| crystal | space group | system | expt. | theory | remark | result |
|---|---|---|---|---|---|---|
| Ni4GdB4 | P4_2/nmc | - | - | PBE+U | - | formation energy -0.41 eV/atom |
| HfZr2CN2 | I4/mmm | - | - | GGA-PBEsol | - | density of states within about 0.2 eV of the Fermi level 0.254 states/eV per atom; shear modulus (Hill average) 180.7 GPa; Young's modulus (Hill average) 441.4 GPa; elastic constant C11 498.9 GPa; elastic constant C12 194.1 GPa; elastic constant C13 110.6 GPa |
| Rb2GeS3 | C2/m | +4.5% (001) biaxial strain | - | r²SCAN | - | calculated smallest direct gap 2.738 eV |
| ordered In0.5Ga0.25Al0.25As0.75P0.25 | Cm | - | - | PET-OMat-S (machine-learned potential) | - | volume 25.7 Å³/atom |
| Zn3CdMg2O6 | R3 | +2.4% axial strain in the [0001] direction | - | PET-OMat-S (machine-learned potential) | - | volume 13.1 Å³/atom |
| NiPt8Fe7 | Cmmm | -2% (001) biaxial strain | - | MACE-MPA-0 (machine-learned potential) | - | volume 13.7 Å³/atom |
| Ni4O5 | Cmcm | - | - | GGA-PBEsol | - | magnetic moment 0.05 μB/atom |
| PdHf2 | I4/mmm | - | - | r2SCAN+rVV10 | - | elastic constant C13 126.5 GPa; elastic constant C33 169.7 GPa; elastic constant C44 76.98 GPa; Poisson's ratio (Hill average) 0.322; longitudinal speed of sound in a polycrystal 4.131 km/s; transverse speed of sound in a polycrystal 2.119 km/s |
| ordered CdS0.5Te0.5 | P3m1 | +0.75% (0001) biaxial strain | - | PET-OMAD-S (machine-learned potential) | without LO-TO splitting | highest zone-center phonon 253 cm-1 |
| Al3B5As8 | Cm | -1% (010) biaxial strain | - | LDA | - | calculated band gap 0.00 eV |
| GeWO5 | I4mm | - | - | HSE06@PBE | - | calculated smallest direct gap 4.012 eV |
| ordered AlP0.4As0.6 | Imm2 | at the lattice parameters of Ga5P2As3 | - | GGA-PBEsol | - | hole mass (harmonic mean over directions) 0.315 m_e |
| Ga3PAs2 | P3m1 | at the lattice parameters of Al3PAs2 | - | GGA-PBEsol | - | calculated smallest direct gap 0.490 eV |
| ordered Sc0.5In0.5N | R-3m | - | - | GGA-PBE | - | volume 12.3 Å³/atom |
| indium monotelluride-II | - | at 4 GPa | InTe (NaCl type, Fm-3m): a = 6.16 Å (made at high pressure and temperature); InTe (tetragonal, I4/mcm) at ambient pressure: density = 6.29 g/cm³ | GGA-PBE | - | lattice constant a 6.118 Å; density 7.033 g/cm³; mean distance to the nearest neighbour 3.059 Å; shortest distance from In to its first shell of neighbours 3.059 Å; longest distance from In to its first shell of neighbours 3.059 Å; change in volume -7.859 % |
| CoCdO2 | P-4m2 | -0.5% axial strain in the [110] direction | - | GGA-PBE | doubtful | density of states within about 0.4 eV of the Fermi level 0.340 states/eV per atom |
| SnSSe | - | two-dimensional crystal | - | rSCAN | doubtful | ionization potential 6.33 eV |
| Sn2NiCo2S2 | C2/m | - | - | GGA-PBE | - | lattice constant a 9.312 Å; lattice constant b 5.468 Å; lattice constant c 5.437 Å; density 7.030 g/cm³; mean distance to the nearest neighbour 2.329 Å; β of the conventional cell 125.3 ° |
| Sn2Ga3Au3 | Pmm2 | - | - | GGA-PBE | - | volume 23.5 Å³/atom |
| Zn3SSeTe | P3m1 | -0.75% biaxial strain in the (0001) plane | - | PET-OMat-S (machine-learned potential) | - | volume 24.1 Å³/atom |
| PdLiNaH4 | I-4m2 | - | - | PET-OMAD-S (machine-learned potential) | without LO-TO splitting | highest zone-center phonon 1866 cm-1 |
| ordered MnGa0.6Al0.4 | C2/m | FM ordering | - | GGA-PBE | - | volume 13.3 Å³/atom |
| ZrMo2O8 (zirconium molybdate) | P-3m1 | +1.5% (0001) biaxial strain | - | PET-OMat-S+D3(BJ) (machine-learned potential) | - | energy relative to the unstrained cell 1.670 meV/atom; mean in-plane stress, positive in tension 1.337 GPa |
| CrO3 (chromium(VI) oxide) | Ama2 | -3.6% (001) biaxial strain | - | vdW-DF2 | doubtful | hole mass (harmonic mean over directions) 2.636 m_e |